First-principles data

1. Ni4Sr3P4 [Immm, #71]: r²SCAN interband contribution to ε_2 at 0.5 eV 36, interband contribution to ε_2 at 0.75 eV 24, interband contribution to ε_2 at 1 eV 17, interband contribution to ε_2 at 1.25 eV 14, interband contribution to ε_2 at 1.5 eV 12, interband contribution to ε_2 at 2 eV 9.3